Within BEEF-vdW, BeCu2SiTeSe3 in P1 is found to have a hole eff. mass (directional harmonic avg.) of 0.291 m_e.
urea (CH4N2O) in P-421m (at 6 GPa) was studied in TASK, where its hole eff. mass (directional harmonic avg.) equals 4.810 m_e.
Pd₄Zr₃As₄ in I4̄2m, tetragonal was studied in r²SCAN, where its hole eff. mass (directional harmonic avg.) equals 0.316 m_e.
Within GLLB-SC, zinc-blende beryllium selenide in F4̄3m, cubic (-3% isotropic strain within the (111) plane) is found to have a hole eff. mass (directional harmonic avg.) of 0.377 m_e.
Zn₂HgMg₂S₅ in I4̄m2, tetragonal was studied in GGA-PBEsol, where its hole eff. mass (directional harmonic avg.) equals 0.529 m_e.
Within r²SCAN+D3(BJ), neon in Fm3̄m, cubic (remark: doubtful: two programs disagree under rVV10) is found to have a hole eff. mass (directional harmonic avg.) of 5.445 m_e.
BiAlMg₂O₆ in R3, rhombohedral was studied in HSE (remark: doubtful), where its hole eff. mass (directional harmonic avg.) equals 1.881 m_e.
scandium niobate in Cmmm, orthorhombic (uniaxial [100] strain of +1.6%, laterally clamped) was studied in GGA-PBEsol, where its hole eff. mass (directional harmonic avg.) equals 2.156 m_e, its energy relative to the unstrained structure equals 4.074 meV per atom and its uniaxial stress (+ tensile, − compressive) equals 7.320 GPa.
C₁₆H₁₄IN₃S₂ in P1, triclinic (under 3 GPa pressure) was studied in r²SCAN+D3(BJ) (remark: doubtful), where its hole eff. mass (directional harmonic avg.) equals 6.923 m_e.
Within mTASK, Al8P5As3 in Amm2 is found to have a hole eff. mass (directional harmonic avg.) of 0.399 m_e.
ZnCaPH in P6₃mc, hexagonal was studied in GGA-PBEsol, where its hole eff. mass (directional harmonic avg.) equals 0.391 m_e.
C₁₄H₄Se₁₂ in P1̄, triclinic (lattice parameters set to C₁₄H₄S₁₂ values) was studied in rVV10, where its hole eff. mass (directional harmonic avg.) equals 1.095 m_e.